| crystal | system | method | remark | segregation energy from a substitutional site in bulk NiAl (negative if bound) [eV] |
|---|---|---|---|---|
| zirconium substituting for nickel at the Σ9 (221)[1-10] symmetric tilt grain boundary in CsCl-type NiAl | on the most open Ni site of the GB, 1 solute/0.74 nm² | DFT (r2SCAN) | not checked against measurements; the solute has traded sites with a host atom; the solute relaxes over 1 Å off that site | -1.97 |